compound  case  theory  remark  thermochemical threshold at 0 K [eV]
gas-phase dissociative ionization e⁻ + Ir(acac)(CO) → Ir(acac) + CO⁺ + 2 e⁻  acac: acetylacetonato  PBE0-D3(BJ)//ωB97X-D3(BJ)  not checked against measurements  17.23
dissociative attachment process e + ZnCl(OH) → Cl⁻ + Zn(OH) in the gas phase  -  ωB97M-V//ωB97X-D3(BJ)  not checked against measurements  0.92
dissociative attachment process e + SiOClBr → O + SiClBr⁻ in the gas phase  -  ωB97M-V//ωB97X-D3(BJ)  not checked against measurements  4.13
gas-phase DI channel e⁻ + WSF2 → 2e⁻ + WSF⁺ + F  -  CCSD(T)//ωB97X-D3(BJ)  not checked against measurements  14.52
OH⁻ formation from TiF2(OH) by gas-phase DEA with loss of neutral TiF2  -  CCSD(T)//ωB97X-D3(BJ)  not checked against measurements  3.58
dissociative attachment process e + CF3CN → N + CF3C⁻ in the gas phase  parent molecule: trifluoroacetonitrile  PBE0-D3(BJ)//ωB97X-D3(BJ)  not checked against measurements  6.57
the gas-phase ion-pair formation e⁻ + SnCp2 → SnCp⁺ + Cp⁻ + e⁻  -  r2SCAN-D4//ωB97X-D3(BJ)  not checked against measurements  6.13
the gas-phase dissociative ionization e⁻ + RuI2(CO)3 → RuI2(CO)2 + CO⁺ + 2 e⁻  -  ωB97M-V//ωB97X-D3(BJ)  not checked against measurements  15.46
the gas-phase dissociative ionization e⁻ + SiOF(OH) → SiO(OH) + F⁺ + 2 e⁻  -  PBE0-D3(BJ)//ωB97X-D3(BJ)  not checked against measurements  23.52
the gas-phase dissociative electron attachment e⁻ + YCl2(SH) → YCl(SH) + Cl⁻  -  PBE0-D3(BJ)//ωB97X-D3(BJ)  not checked against measurements  1.78
the gas-phase dissociative electron attachment e⁻ + GeH(OMe)2 → Ge(OMe)2 + H⁻  -  ωB97M-V//ωB97X-D3(BJ)  not checked against measurements  0.26
gas-phase dissociative electron attachment e⁻ + TiCl4(NCMe) → TiCl4⁻ + MeCN  NCMe: acetonitrile  r2SCAN-D4//ωB97X-D3(BJ)  not checked against measurements  -2.06
dissociative attachment process e + AsBr2 → Br⁻ + AsBr in the gas phase  -  CCSD(T)//ωB97X-D3(BJ)  not checked against measurements  -0.77
gas-phase dissociative ionization e⁻ + Ga(SiMe3)Cl2 → Ga(SiMe3)Cl + Cl⁺ + 2 e⁻  -  ωB97M-V//ωB97X-D3(BJ)  not checked against measurements  17.32
gas-phase dissociative ionization e⁻ + As(vinyl)2 → As(vinyl) + C2H3⁺ + 2 e⁻  -  ωB97M-V//ωB97X-D3(BJ)  not checked against measurements  11.54
gas-phase dissociative electron attachment e⁻ + isoprene → CH3C(CH2)CHCH⁻ + H  parent molecule: 2-methyl-1,3-butadiene  ωB97M-V//ωB97X-D3(BJ)  not checked against measurements  3.59
dissociative attachment process e + AsO2H → O + As(O)H⁻ in the gas phase  -  ωB97M-V//ωB97X-D3(BJ)  not checked against measurements  2.14
dissociative attachment of a free electron to an isolated HI molecule to form I⁻ and H  -  CCSD(T)//ωB97X-D3(BJ)  not checked against measurements  0.02
the gas-phase dissociative ionization e⁻ + SeMe2 → SeMe⁺ + CH3 + 2 e⁻  -  CCSD(T)//ωB97X-D3(BJ)  not checked against measurements  11.48
ionizing collision of an electron with a free BBrI molecule producing BI + Br⁺ + 2e  -  CCSD(T)//ωB97X-D3(BJ)  not checked against measurements  14.46
ionizing collision of an electron with a free GeHFCl2 molecule producing GeHFCl + Cl⁺ + 2e  -  PBE0-D3(BJ)//ωB97X-D3(BJ)  not checked against measurements  16.96
gas-phase ion-pair formation e⁻ + SiF3(NEtMe) → SiF2(NEtMe)⁺ + F⁻ + e⁻  -  ωB97M-V//ωB97X-D3(BJ)  not checked against measurements  10.59
electron-impact fragmentation of AsO2(OH) gas into the cation AsO(OH)⁺ and the atomic anion O⁻  -  CCSD(T)//ωB97X-D3(BJ)  not checked against measurements  12.25
gas-phase ion-pair formation e⁻ + GeMe3(OSiH3) → GeMe2(OSiH3)⁺ + CH3⁻ + e⁻  -  B2GP-PLYP-D3(BJ)//ωB97X-D3(BJ)  not checked against measurements  9.88